DFT results

At the r²SCAN+rVV10 level, Tl₃KCl₄ (Im3̄m, cubic) shows a volume of 27.1 Å³/atom.

At the r²SCAN+rVV10 level, Sn₈In₂Ir₅K₂ (P3̄m1, trigonal) shows a volume of 26.0 Å³/atom.

According to DFT (LDA), AlGa₄BeIr₆ (P4mm, tetragonal) has a volume of 12.9 Å³/atom.

At the r²SCAN+rVV10 level, BaY4Ga5 (Cmcm) shows a volume of 26.6 Å³/atom.

At the DFT-r2SCAN level, MgPd5Au6 (P-3m1) shows a volume of 16.3 Å³/atom.

At the DFT-HSE06 level, Al₈V₇O₂₇BF (P1, triclinic) shows a volume of 11.3 Å³/atom.

According to DFT-r2SCAN, UAl2Si (P4/mmm) has a volume of 18.3 Å³/atom.

According to DFT-r2SCAN, Cu₅Co₃C (P3̄m1, trigonal) (NM calculation) has a volume of 10.4 Å³/atom.

At the r²SCAN+rVV10 level, AgCuZnSiS4 (I-4) shows a volume of 19.1 Å³/atom.

At the DFT-r2SCAN level, Al₂WTi (I4/mmm, tetragonal) shows a volume of 15.4 Å³/atom.

At the DFT-r2SCAN level, CrCa₇Sr₈O₁₆ (P1̄, triclinic) shows a volume of 15.4 Å³/atom.

According to r²SCAN+rVV10, V₃CuO₈ (P1̄, triclinic) has a volume of 12.1 Å³/atom.

According to DFT-HSE06, CoScGe (Pnma, orthorhombic) has a volume of 16.4 Å³/atom.

At the rev-vdW-DF2 level, I-copper tungsten sulfide shows a volume of 21.2 Å³/atom.

At the DFT-r2SCAN level, Ni2RhSi6 (I4/mmm) shows a volume of 13.6 Å³/atom.

At the DFT-r2SCAN level, Al₁₃Mg₁₃Li₃As₄Se₈S₂₀ (P4̄2m, tetragonal) shows a volume of 23.0 Å³/atom.